First-principles data

At the rev-vdW-DF2 level, PtSSe in No. 160 (R3m order with 50% unlike pairs) shows an energy measured from that of the R3̄m ordering with an unlike-pair fraction of 25% of -0.934 meV atom⁻¹.
At the AM05 level, SnGeSeTe in R-3m (R-3m order with 38% unlike pairs) (remark: doubtful: it includes the strain energy of another functional's geometry) shows an energy measured from that of the R3̄m ordering with an unlike-pair fraction of 25% of 0.022 meV atom⁻¹.